DFT results

We ran r²SCAN+rVV10 on Ca-doped, O-deficient tetragonal ZrO2 (P42/nmc) with Ca on 3.12% of cation sites and compensating vacancies on 1.56% of O sites (clamped to the polar phase's (111) plane at 0% biaxial strain, in its own lowest orientation, one quasi-random Zr31CaO63 cell) and found that its mean Bader net atomic charge on calcium is 1.58 e, its mean Bader net atomic charge on zirconium is 2.69 e and its mean Bader net atomic charge on oxygen is -1.35 e.